compound & space group & system & method & remark & result & lab value \\
\hline
alpha-AlLuB4 & - & at the r2SCAN equilibrium geometry, lattice constants ordered c < a < b & hybrid DFT (HSE06) & - & areal ballistic conductance for transport normal to the (111) plane 0.397 ×10¹⁵ S/m² & - \\
MoF adsorbed on Si-terminated hexagonal MoSi2(10-11) & - & - & rev-vdW-DF2 & - & q_Bader(ads) -0.04 e; ΔΦ upon adsorption (1 adsorbate per 1.07 nm²) 0.19 eV; highest harmonic wavenumber of the adsorbate 633 cm-1 & - \\
N-terminated ε-TaN(10-11) with an adsorbed layer of CH3 & - & cell cross-section 1.12 nm^2 & optB88-vdW//rev-vdW-DF2 & not checked against measurements & average chemisorption or physisorption energy per adsorbate at 0.9 per nm², negative if bound -2.77 eV; average chemisorption or physisorption energy per adsorbate at 3.6 per nm², negative if bound -2.79 eV; average chemisorption or physisorption energy per adsorbate at 5.4 per nm², negative if bound -2.62 eV; average chemisorption or physisorption energy per adsorbate at 7.1 per nm², negative if bound -2.50 eV; average chemisorption or physisorption energy per adsorbate at 8.9 per nm², negative if bound -2.24 eV; average chemisorption or physisorption energy per adsorbate at 10.7 per nm², negative if bound -2.02 eV & - \\
zinc blende gallium antimonide & F-43m & at 300 K within the relaxation time approximation & r2SCAN + Boltzmann transport (3- and 4-phonon and isotope scattering) & - & MFP below which phonons contribute 10% of the lattice thermal conductivity 35 nm; MFP below which phonons contribute 50% of the lattice thermal conductivity 570 nm; MFP below which phonons contribute 90% of the lattice thermal conductivity 3100 nm & - \\
the reaction AlH3I* → AlH2I* + H* on Al-terminated Al3Ti(110) & - & - & harmonic transition-state theory on rev-vdW-DF2 & this method missed its lab check on barriers & log10 of the forward rate constant in s⁻¹ at 200 °C 12.6; log10 of the forward rate constant in s⁻¹ at 300 °C 12.8; log10 of the forward rate constant in s⁻¹ at 400 °C 12.9; common logarithm of the rate constant of the back reaction in s⁻¹ per site, at 300 °C and unit coverages 12.1 & - \\
5-layer stack of WS2 in AbA BcB CaC AcA CbC stacking & - & stacking order: bottom → top, anions: uppercase & HSE06 on r2SCAN+rVV10 geometries & not checked against measurements & calculated band gap Eg 1.64 eV & - \\
gas-phase dissociative electron attachment e⁻ + In(SiMe3)Cl2 → InCl2 + SiMe3⁻ & - & - & PBE0-D3(BJ)//ωB97X-D3(BJ) & not checked against measurements & thermochemical threshold Eth(0 K) 2.04 eV & - \\
porous organosilicate glass (SiCOH) with two methyl groups to three Si (modelled as Si27C18O45H54) & - & one He atom, at one cell's lowest site, centred 2.83 Å from the nearest atom of the undisturbed glass, closest contact He to H 2.83 Å & rev-vdW-DF2 on r2SCAN+rVV10 geometries & not checked against measurements; the glass is a bond-switching model & gas insertion energy E_ins (w.r.t. the free gas, negative for binding) -0.04 eV & - \\
single Re atom on suspended 1H-MoS2 monolayer with a 21.8° 5-7 tilt grain boundary having Mo-Mo bonds & - & - & RPBE on r2SCAN+rVV10 geometries & the same calculation in r2SCAN+rVV10 missed its lab check; the saddle is unconfirmed; a second code binds it more weakly & saddle-point energy for passing through, measured from the free-atom limit -4.32 eV & - \\
a shorted capacitor of wurtzite Al0.67Sc0.33N (0001) between N-ended NbN(111) electrodes & - & 8 cation planes thick, ordered alloy with zigzag chains of the rarer cation, rock-salt NbN strained to fit the film, abrupt single-domain model & RPBE on r2SCAN+rVV10 geometries & not checked against measurements; the electrode is strained by up to 5.0%; an electrode reconstructed & normal component of the electric field within the film (negative if directed against the polarisation) -0.7 MV/cm & - \\
MoO2(NH2)Br2* decomposition to MoO2(NH2)Br* + Br* over Mo/N-terminated β-Mo2N(001) & - & - & harmonic transition-state theory on optB88-vdW//rev-vdW-DF2 & the same calculation in rev-vdW-DF2 missed its lab check on barriers & log10 of the forward rate constant in s⁻¹ at 200 °C 11.8; log10 of the forward rate constant in s⁻¹ at 300 °C 11.9; log10 of the forward rate constant in s⁻¹ at 400 °C 12.0; common logarithm of the rate constant of the back reaction in s⁻¹ per site, at 300 °C and unit coverages 0.4 & - \\
OH-terminated amorphous HfO2 (6.7 OH nm⁻²) & - & reaction AsH3 → AsH2* + H* (with the H going to the surface's O), simulation cell cross-section 1.19 nm² & ωB97M-V//r2SCAN+rVV10 & r2SCAN+rVV10 missed its lab check on barriers; one patch of a glass that a learned potential made; other bonds change too & activation barrier from the adsorbed state 1.00 eV; ETS − E(separated reactants) 0.41 eV & - \\
reaction Mo(CH2CHCH2)Cp(CO)2* + O* → Mo(CH2CCH2)Cp(CO)2* + OH* on Mo(111) & - & - & rev-vdW-DF2 & this method missed its lab check & energy barrier measured from the isolated adsorbed reactants 0.99 eV & - \\
isolated neutral In–Cs atom pair & - & lowest-energy electronic solution found & scalar-relativistic r2SCAN & - & HOMO level at 0.35 Å separation -2.27 eV; HOMO level at 0.4 Å separation -2.72 eV; HOMO level at 0.45 Å separation -5.36 eV; HOMO level at 0.5 Å separation -6.43 eV; HOMO level at 0.6 Å separation -4.60 eV; HOMO level at 0.7 Å separation -3.82 eV & - \\
reaction Ru(dmbd)(CO)* → Ru(CO)* + dmbd* on Ru/Si-terminated CsCl-type RuSi(110) & - & dmbd: 2,3-dimethylbutadiene & harmonic transition-state theory on optB88-vdW//rev-vdW-DF2 & the same calculation in rev-vdW-DF2 missed its lab check on barriers & log10 of the forward rate constant in s⁻¹ at 200 °C -4.1; log10 of the forward rate constant in s⁻¹ at 300 °C -0.8; log10 of the forward rate constant in s⁻¹ at 400 °C 1.5; common logarithm of the rate constant of the back reaction in s⁻¹ per site, at 300 °C and unit coverages 8.4 & - \\
OH-terminated amorphous SiO2 (4.1 OH nm⁻²) & - & reaction O-H* + RuO4 → O-RuO3(OH)* at a full inhibitor layer of octylphosphonic acid (bound by OctPO3H2 + OH* → PC8H18O3* + H2O; 4.1 per nm²), less one molecule per cell,, simulation cell cross-section 1.45 nm² & optB88-vdW//r2SCAN+rVV10 & not checked against measurements; an unconfirmed saddle; one patch of a glass that a learned potential made; the reference layer relaxed to a lower form; the slab has a lower form & ETS − E(separated reactants) 0.89 eV; activation barrier from the adsorbed state 1.48 eV; TS energy on the inhibited surface relative to that on the uninhibited surface, each at its best site 0.36 eV & - \\
bare Ru(0001) & - & reaction [C5H6O2]H* + Ta(NMe2)5 → [C5H6O2]Ta(NMe2)4* + HNMe2 (Ta(NMe2)5 = pentakis(dimethylamido)tantalum) at a full inhibitor layer of acetylacetone (enol) (bound by Hacac → C5H7O2* + ½ H2; 2.5 per nm²), less one molecule per cell,, 1.57 nm² cell & r2SCAN+rVV10 & not checked against measurements & ETS − E(separated reactants) -0.59 eV; activation barrier from the adsorbed state 0.58 eV; energy of the adsorbed products relative to the separated reactants -1.35 eV; ΔE_rxn (separated reactants → separated products) -0.51 eV & - \\
adlayer of NiCp on Si-terminated NiSi2(111) & - & cell cross-section 1.15 nm^2 & r2SCAN+rVV10//rev-vdW-DF2 & not checked against measurements; lies above a mixture of thinner and denser layers in rev-vdW-DF2 & mean energy of formation per adsorbate from Ni(s), CH4(g) and H2(g) at 4.3 per nm² 6.30 eV & - \\
SiClF(ads) → SiF(ads) + Cl(ads) on Si-terminated C54-phase TiSi2(111) & - & - & optB88-vdW//rev-vdW-DF2 & the same calculation in rev-vdW-DF2 missed its lab check; the saddle has no imaginary mode on a rigid slab; the surface itself rearranges & activation barrier relative to the adsorbed reactant 0.55 eV & - \\
the aqueous cleavage of the Si-Cl bond of Si(SiH3)3-Cl (a cluster model of silicon after a halogen's etch) by F⁻ & - & 4 further explicit waters, etchant at 1 mol/L, associative path & ωB97M-V/SMD//B3LYP-D4 & this method missed its lab check; rough, as its top isn't a saddle & ΔE‡_elec(gas) contribution to ΔG‡ (25 °C) 109.0 kJ mol⁻¹; implicit-solvent correction to the activation free energy at 25 °C -57.0 kJ mol⁻¹; ZPE correction to the activation free energy at 25 °C -4.4 kJ mol⁻¹; thermal enthalpy term in the activation free energy at 25 °C 1.0 kJ mol⁻¹; entropic component of the activation free energy (−TΔS, 25 °C) -3.9 kJ mol⁻¹ & - \\
hydroxylated (0001) surface of wurtzite ZnO with 5.6 bridging OH groups per nm² & - & surface Zn atom (bonded to 4 O; 1.3 Å below the adsorbate-free surface's top heavy atom; one of 2 alike) beside reacted HBr (split into Br (on Zn) and H (on O)), surface coverage 0.92 nm⁻² & HSE06 ΔSCF on r2SCAN+rVV10 geometries & its lab check passed, but had no case like this; the slab has an unscreened polarization field; the slab's own field lowers the top's lines by roughly 0.2 eV against the substrate's; its calibration, in a metal, may not carry over; other products may be lower & BE(Zn 2p3/2) relative to E_vac of the surface prior to adsorption (single-line experimental calibration) 1024.62 eV & - \\
MoP (molybdenum phosphide) & P-6m2 & free-standing [0001] nanowire (d = 1.18 nm), 24 atoms per unit cell, composition Mo12P12 & RPBE on rescaled r2SCAN geometries & not checked against measurements & E − E_bulk per atom at 0 K 0.625 eV per atom; excess energy normalized by the nominal surface area at 0 K 2.02 J/m2 & - \\
Si(100)-(2×1), with one H on each dimer atom & - & band of the bend of SiH bonded to three Si (2 modes per cell) at the reacting site before the step Si-H* + Hf(NEtMe)4 → Si-NEtMe* + HfH(NEtMe)3, 1.2 nm² cell & DFT (PBEsol) & not checked against measurements; rough, from few k-points & in-plane IR intensity per cell (x + y) 580 km/mol & - \\
rock salt titanium nitride & - & - & r2SCAN+rVV10//rev-vdW-DF2 & not checked against measurements & formation enthalpy -2.03 eV per atom & formation enthalpy = -80.5 kcal/mol, or -1.75 eV/atom (face-centred cubic) \\
AlCu3 & Pmmn & cell chosen so that a < b & RPBE on rescaled r2SCAN geometries & not checked against measurements & bulk ballistic conductance per unit area along [001] at 300 K 0.936 ×10¹⁵ S/m² & - \\
gaseous CuCl(N2) & - & name: chloro(dinitrogen)copper & PBE0-D3(BJ)//ωB97X-D3(BJ) & not checked against measurements & vertical IE 9.83 eV; IP_ad 9.80 eV; vertical electron affinity EA_v 0.24 eV; adiabatic electron affinity 0.63 eV; negative-ion vertical detachment energy 1.28 eV & - \\
non-crystalline Ga-Zn oxide of metal composition Ga:Zn = 2:1 & - & Ga atom (neighbours O at 1.83, 1.87 and 1.94 Å; H at 1.56 Å; nearest metal Zn at 2.85 Å; 1.56 Å from the defect) at an O vacancy holding two H (charge 0; as two H on metals; the missing O was bonded to 3 Ga; nearest metals Ga at 1.6 Å, Ga at 2.2 Å, Ga at 3.1 Å, Zn at 3.2 Å and Ga at 3.3 Å) & DFT (r2SCAN) & such values missed their lab check; a learned potential made the glass & gallium-71 quadrupolar coupling C_Q 26.3 MHz; quadrupolar asymmetry 0.81 & - \\
gas-phase dissociation InMe2Br → InMeBr + CH3 & - & - & B2GP-PLYP-D3(BJ)//ωB97X-D3(BJ) & not checked against measurements & bond dissociation energy at 0 K 2.56 eV & - \\
polar o-ZrO2 co-doped with cation-site La (3.12%) and anion-site Cl (1.56%) & - & fully relaxed, single Zr31LaO63Cl SQS & r2SCAN+rVV10 & - & La effective coordination number 6.9; mean bond distance of La to its bonded neighbours 2.398 angstrom; Zr effective coordination number 6.7; mean bond distance of Zr to its bonded neighbours 2.150 angstrom; O effective coordination number 3.4; mean bond distance of O to its bonded neighbours 2.151 angstrom & - \\
H2* + I* → HI* + H* on Cu(111) & - & - & optB88-vdW//rev-vdW-DF2 & the same calculation in rev-vdW-DF2 missed its lab check; probably too high; only an estimate, as no saddle converged & energy barrier measured from the isolated adsorbed reactants 1.28 eV & - \\
N occupying the oxygen site in a-InGaZnO4 & - & O site, original bond lengths 1.81 Å (Ga), 2.00 Å (Zn), 2.10 Å (In) & DD-PBE0 & a learned potential made the glass; not checked against measurements, and a related check on crystals missed; one site in one model & reaction energy for filling the oxygen vacancy with ½N2 (charge state 0 → -1, Fermi level at the CBM, negative if favorable) 0.32 eV; reaction energy for filling the oxygen vacancy with ½N2 (charge state +2 → -1, Fermi level at the CBM, negative if favorable) -0.46 eV & - \\
(0001) surface of β-Si3N4 with NH2 and NH coverages of 6.0 and 6.0 nm⁻² & - & Si atom (in C4H13N2Si; bonded to H and 2 N, and to N of the surface) of the adsorbed product of the step N-H* + SiH(NMe2)3 → N-SiH(NMe2)2* + HNMe2, surface coverage 0.67 nm⁻² & HSE06 ΔSCF on r2SCAN+rVV10 geometries & its lab check passed, but had no case like this; the product may have lower forms & BE(Si 2p3/2) relative to E_vac of the surface prior to adsorption (single-line experimental calibration) 105.14 eV; silicon 2p3/2 core-electron binding energy shift (ΔCEBE) from the same level in the substrate 0.47 eV & - \\